Crystal	Space group	Method	Theoretical electronic band gap [eV]
La2Pt2SiAs	Imm2	r2SCAN meta-GGA	0.0
ordered Ba0.5Sr0.5SnS2	Pc	r²SCANh	2.2
cesium calcium antimonide CsCaSb	P4/nmm	HSE06+D3	2.4
Ba3Y2Zr2Si16N28	Cm	r2SCAN meta-GGA	2.9